Cu5Co3Ca (P3m1); DFT (r2SCAN); volumetric mass density 7.37 g cm⁻³; energy relative to the most stable decomposition products 38 meV/atom; cohesive energy E_c 4.01 eV per atom; density of states at the Fermi level 0.48 per eV per atom
AlHf6P2 (Ibam); r²SCAN+rVV10; volumetric mass density 11.71 g cm⁻³; cohesive energy E_c 6.51 eV per atom; density of states at the Fermi level 0.309 per eV per atom
Sr4SiSe2 (I-42d); DFT (r2SCAN); volumetric mass density 4.10 g cm⁻³; energy relative to the most stable decomposition products 80 meV/atom; cohesive energy E_c 3.89 eV per atom
Sn7Co3 (Im-3m); DFT (r2SCAN); volumetric mass density 8.69 g cm⁻³; energy relative to the most stable decomposition products 123 meV/atom; cohesive energy E_c 3.58 eV per atom; density of states at the Fermi level 0.32 per eV per atom
Fe5Y2Li3Te10 (C2/m); DFT (r2SCAN); volumetric mass density 5.81 g cm⁻³; energy relative to the most stable decomposition products 141 meV/atom; cohesive energy E_c 3.58 eV per atom; density of states at the Fermi level 0.47 per eV per atom
BaCuO2 (I41/amd); r²SCAN+U; volumetric mass density 5.85 g cm⁻³; energy relative to the most stable decomposition products -24 meV/atom
Sn2Al3Nb15 (P42/m); DFT (r2SCAN); volumetric mass density 7.92 g cm⁻³; energy relative to the most stable decomposition products 22 meV/atom; cohesive energy E_c 5.91 eV per atom; density of states at the Fermi level 1.27 per eV per atom
Nb7Ba8O24 (P3m1); DFT (r2SCAN); volumetric mass density 6.27 g cm⁻³; energy relative to the most stable decomposition products 32 meV/atom; cohesive energy E_c 6.46 eV per atom; density of states at the Fermi level 0.13 per eV per atom
RuCa3O5 (Cc); DFT (r2SCAN); volumetric mass density 4.22 g cm⁻³; energy relative to the most stable decomposition products 57 meV/atom; cohesive energy E_c 5.50 eV per atom
MoNiNaO5F (P-1), NM calculation; r²SCAN+U; volumetric mass density 3.91 g cm⁻³; density of states at the Fermi level 0.327 per eV per atom
Bi2RuO5 (C2/c); r²SCAN+rVV10; volumetric mass density 9.78 g cm⁻³; energy relative to the most stable decomposition products 82 meV/atom; cohesive energy E_c 4.48 eV per atom
FeBi2O5 (Pnnm); r²SCAN+U+rVV10; volumetric mass density 8.40 g cm⁻³; energy relative to the most stable decomposition products 16 meV/atom
reidite (zirconium silicate); DFT (r2SCAN); volumetric mass density 5.15 g cm⁻³; energy relative to the most stable decomposition products 69 meV/atom; cohesive energy E_c 6.97 eV per atom; vs experiment: density 5.16 g/cm³ (reidite, scheelite type)
CuThNTe (P4/nmm); DFT (r2SCAN); volumetric mass density 8.93 g cm⁻³; cohesive energy E_c 5.54 eV per atom
TaSnAlO6 (P321); r²SCAN+rVV10; volumetric mass density 7.36 g cm⁻³; energy relative to the most stable decomposition products 10 meV/atom
erbium manganite (R3); r²SCAN+U; volumetric mass density 7.80 g cm⁻³; vs experiment: ErMnO3 (hexagonal, P63cm): density 7.282 g/cm³ (X-ray diffraction)
HfRhAg2O5 (P1); DFT (r2SCAN); volumetric mass density 8.33 g cm⁻³; energy relative to the most stable decomposition products 66 meV/atom; cohesive energy E_c 5.10 eV per atom; density of states at the Fermi level 0.14 per eV per atom
Sn3Pb5TiCs12S4 (P1); r²SCAN+rVV10; volumetric mass density 4.73 g cm⁻³; energy relative to the most stable decomposition products 39 meV/atom; cohesive energy E_c 2.90 eV per atom
GaMo2VB4 (Pmmm); DFT (r2SCAN); volumetric mass density 7.51 g cm⁻³; energy relative to the most stable decomposition products 70 meV/atom; cohesive energy E_c 5.93 eV per atom; density of states at the Fermi level 0.33 per eV per atom
Ti3VRu4Os4Ge4 (P-43m); DFT (PBEsol); volumetric mass density 12.54 g cm⁻³; energy relative to the most stable decomposition products 46 meV/atom; density of states at the Fermi level 0.18 per eV per atom
SnCoNiS4 (P4122); r²SCAN+rVV10; volumetric mass density 5.03 g cm⁻³; energy relative to the most stable decomposition products 41 meV/atom; cohesive energy E_c 4.17 eV per atom; density of states at the Fermi level 0.15 per eV per atom
MoGe3P5 (P63/mmc); r²SCAN+rVV10; volumetric mass density 4.34 g cm⁻³; energy relative to the most stable decomposition products 71 meV/atom; cohesive energy E_c 4.15 eV per atom; density of states at the Fermi level 0.03 per eV per atom
MnHfSb (F-43m); DFT (r2SCAN); volumetric mass density 9.63 g cm⁻³; energy relative to the most stable decomposition products 244 meV/atom; cohesive energy E_c 4.22 eV per atom; density of states at the Fermi level 1.14 per eV per atom
ZnPdIrRuNiY (Cm); DFT (r2SCAN); volumetric mass density 11.07 g cm⁻³; energy relative to the most stable decomposition products 72 meV/atom; cohesive energy E_c 5.10 eV per atom; density of states at the Fermi level 0.60 per eV per atom
Fe2Ca5N6 (C2/c); DFT (r2SCAN); volumetric mass density 3.58 g cm⁻³; energy relative to the most stable decomposition products 37 meV/atom; cohesive energy E_c 4.55 eV per atom
Sc3FeO6 (P-1); r²SCAN+U; volumetric mass density 4.13 g cm⁻³; energy relative to the most stable decomposition products 23 meV/atom
Fr3KPt2BiSb3 (P21/m); r²SCAN+rVV10; volumetric mass density 7.25 g cm⁻³; energy relative to the most stable decomposition products 5 meV/atom
Co2B2O3Se3 (P3); r²SCAN+rVV10; volumetric mass density 4.77 g cm⁻³; energy relative to the most stable decomposition products 78 meV/atom; cohesive energy E_c 5.31 eV per atom; density of states at the Fermi level 0.16 per eV per atom
MgNb2RuSe6 (Pmn21); r²SCAN+rVV10; volumetric mass density 6.59 g cm⁻³; energy relative to the most stable decomposition products 80 meV/atom; cohesive energy E_c 4.75 eV per atom; density of states at the Fermi level 0.19 per eV per atom
Ga2BaGeTe5 (P-1); r²SCAN+rVV10; volumetric mass density 5.44 g cm⁻³; energy relative to the most stable decomposition products 40 meV/atom; cohesive energy E_c 3.46 eV per atom
SnTa2As3 (Cm); r²SCAN+rVV10; volumetric mass density 10.23 g cm⁻³; cohesive energy E_c 5.28 eV per atom; density of states at the Fermi level 0.299 per eV per atom
Si3PCl (Pmn21); r²SCAN+rVV10; volumetric mass density 2.27 g cm⁻³; cohesive energy E_c 4.26 eV per atom